DFT results

An iron-on-indium substitution (Fe_In) (site 1 of 3) in In3BAs2Sb2 [P1] (sublattice concentration 1/12) was studied in hybrid DFT (HSE06) (remark: doubtful: the moment doesn't fit the electron count, so bands are partly filled on this k-mesh), where its theoretical gap between the highest occupied and lowest unoccupied levels equals 0.000 eV, its cell spin magnetic moment equals 4 Bohr magnetons and its maximum local spin moment equals 3.429 Bohr magnetons.
A neutral Cu vacancy in CuCoNiO4 [Imma] (28-atom cell) was studied in DFT (r2SCAN) (remark: doubtful: the cells may be in different spin or electronic states, so their differences needn't come from the stated change), where its theoretical gap between the highest occupied and lowest unoccupied levels equals 0.000 eV.
Within rev-vdW-DF2, Y4Sb3Bi [Pm-3m] is found to have a theoretical gap between the highest occupied and lowest unoccupied levels of 0.000 eV.
A lead-on-aluminum substitution (Pb_Al) (next to 3 C) in Al6C3N2 [R-3m] (sublattice concentration 1/18) was studied in hybrid DFT (HSE06), where its theoretical gap between the highest occupied and lowest unoccupied levels equals 0.000 eV.
Within r2SCAN+SOC, a lithium-on-titanium substitution (Li_Ti) in alpha2-trititanium aluminide (sublattice concentration 1/18) is found to have a theoretical gap between the highest occupied and lowest unoccupied levels of 0.000 eV.
A neutral Zr vacancy in Hf3ZrO8 [Pm] (48-atom cell) was studied in DFT (r2SCAN), where its theoretical gap between the highest occupied and lowest unoccupied levels equals 0.000 eV.
Within GFN1-xTB (tight binding), a magnesium-on-silicon substitution (Mg_Si) (site 3 of 7) in ordered Ge0.125Si0.875 [Cm] (7.14% Mg-doped) is found to have a theoretical gap between the highest occupied and lowest unoccupied levels of 0.000 eV.
Within hybrid DFT (HSE06), a beryllium-on-antimony substitution (Be_Sb) (6-fold site) in Sb4Te3 [R-3m] (sublattice concentration 1/16) is found to have a theoretical gap between the highest occupied and lowest unoccupied levels of 0.000 eV.